Computed values

formula; space group; case; functional; remark; result
transition state of the gas-phase reaction Ru(C2H5)Cp(CO)2 + SiH3NHSiH3 → Ru(N(SiH3)2)Cp(CO)2 + C2H6; -; "singlet path, step 1 of 2; second reactant: a molecular model of an imide bridge; surface modeled: silicon nitride"; ωB97X-D3(BJ); -; "d(Ru–C) for the bond broken by the reaction 2.38 angstrom; Mayer bond order of the Ru–C bond broken in the reaction 0.49; d(H–N) for the bond broken by the reaction 1.69 angstrom; Mayer bond order of the H–N bond broken in the reaction 0.22; Ru–N distance (bond formed in the reaction) 3.25 angstrom; Mayer bond index of the Ru-N bond that the reaction creates 0.00"
O interstitial in 1:2:1 (In:Ga:Zn) amorphous In-Ga-Zn oxide; -; at a site where it rests at charge 0 as a peroxide ion, with O bonded to In at 2.11 Å, In at 2.21 Å, and O bonded to Zn at 2.03 Å, Zn at 2.21 Å, In at 2.25 Å; HSE06; "a learned potential made the glass; not checked against measurements, and a related check on crystals missed; one site in one model"; (0/2-) level relative to the valence band maximum 2.00 eV
amorphous In-Ga-Zn oxide (In:Ga:Zn = 2:3:1); -; "O atom (neighbours Ga at 1.86 Å (which has 4 O), Ga at 1.95 Å (5 O), In at 2.13 Å (4 O); 3.25 Å from the defect) at an O vacancy holding one H (charge 0; as H on metal; the missing O was bonded to 2 In and 2 Ga; nearest metals Ga at 2.0 Å, Ga at 2.0 Å, In at 2.5 Å, In at 2.5 Å and In at 3.5 Å)"; LAK on r2SCAN geometries; "a learned potential made the glass; this form is never the stable one in HSE06"; "spin-up minus spin-down s-electron count in the atomic PAW sphere 0.006 electrons; p-orbital spin population in the atom's PAW sphere 0.048 electrons"
amorphous In-Ga-Zn oxide (In:Ga:Zn = 3:2:1); -; O atom (bonded to 1 In and 2 Ga at 1.87 to 2.16 Å), defect-free, quenched sample 3; HSE06 on r2SCAN geometries; "such values missed their lab check; a learned potential made the glass"; ¹⁷O QCC (C_Q) 5.57 MHz
amorphous-phase ZrF₄; -; reaction Zr(hfac)3* + F* + Hhfac(g) → Zr(hfac)4* + HF(g) at a top Zr atom (originally bonded to 6 F), 1.39 nm² cell; RPBE//r2SCAN+rVV10; "not checked against measurements; a state may be metastable; crowded by its periodic images; one site of one small amorphous model"; ligand-uptake reaction energy 0.79 eV
beta-Ga2O3; C2/m; Ca on Ga's site next to Li on Ga's site, charge -2, spin 1/2, on the Ga site with 4 O at a mean 1.84 Å and the Ga site with 6 O at a mean 2.00 Å, about C1 symmetry, nucleus: O with 2 Ga at 1.78 to 1.84 Å and 1 Li at 1.84 Å, 2.66 Å from the atom with the most spin; DD-PBE0 on HSE06 geometries; -; "isotropic part of the ¹⁷O hyperfine tensor -11.5 MHz; electron–nuclear dipolar coupling constant T for ¹⁷O (A∥ = A_iso + 2T) -8.34 MHz; quadrupolar coupling constant χ of oxygen-17 -5.67 MHz; Voronoi atomic spin population ρ 0.046 electrons"
reaction HCl* → Cl* + H* on Ni-terminated δ-Ni2Si(100) (axes b < a < c) precovered with 2.9 PF3 per nm²; -; 1.05 nm² cell; r2SCAN+rVV10//rev-vdW-DF2; the same calculation in rev-vdW-DF2 missed its lab check on clean surfaces' barriers; "forward barrier E_a,fwd, referenced to the adsorbed reactant 0.08 eV; reverse barrier referenced to the products adsorbed separately 1.12 eV"
reaction Ru(cymene)(chd)* → Ru(cyclo[C(C(CH3)2)CHCHC(CH3)CHCH])(chd)* + H* on Ru(0001) precovered with 5.0 O per nm²; -; 1.59 nm² cell, chd: 1,3-cyclohexadiene, cymene: p-cymene; rev-vdW-DF2; -; "length of the breaking C-H bond in the transition state 1.56 angstrom; imaginary frequency of the transition state (magnitude, rigid slab) 849 cm^-1; Q_ads^TS (Bader, net) 0.00 e; zero-point energy correction to the forward activation energy -0.19 eV"
amorphous Ga-Zn oxide (Ga:Zn = 1:2); -; "Ga atom (bonded to 4 O; 3.04 Å from the defect) at interstitial H (charge +1; as a hydroxyl; nearest metals Zn at 2.3 Å, Zn at 2.5 Å, Ga at 2.6 Å, Zn at 2.8 Å and Zn at 2.9 Å)"; r2SCAN; "such values missed their lab check; a learned potential made the glass"; "NQCC C_Q for Ga-71 -11.9 MHz; EFG asymmetry parameter η 0.81"
Al3 Nb1; I4/mmm; Ir_Al center, the lowest of the inequivalent sites, rich limits set by the pure elements or spontaneous vacancies, ignoring other compounds; PBEsol on r2SCAN geometries; not checked against measurements; "Ir impurity formation energy in the Nb-rich limit, referenced to bulk Ir -0.40 eV; Ir impurity formation energy in the Al-rich limit, referenced to bulk Ir 0.16 eV"
fluorite CaF₂; -; O_F center, net spin 1 μB at charge 0 and 0 μB at charge -1; HISS; such values missed their lab check; "photoluminescence linewidth at 0 K for recombination of a conduction-band electron with the defect in charge state 0 0.70 eV; free-to-bound emission linewidth at 0 K (hole capture in charge state -1) 0.68 eV"
TiSi₂(001) (Strukturbericht C54, clean surface); -; "C atom (in C3CoO3; bonded to O and Co, and to Si and Ti of the surface) of reacted Co(CO)3(NO) (split into C3CoO3 (on Si and Ti), N (on Si and Ti) and O (on Si and Ti)), coverage 0.64 per nm²"; r2SCAN on r2SCAN+rVV10 geometries; "the thin slab distorts; the surface is metastable, as it has a lower form; other products may be lower"; "net Bader charge of the carbon atom in the ground state 0.18 e; net Bader charge of the core-ionized carbon atom, core-hole charge included -0.45 e; ΔN_Bader of the adsorbate (core-hole state minus ground state, overestimates charge transfer) 1.01"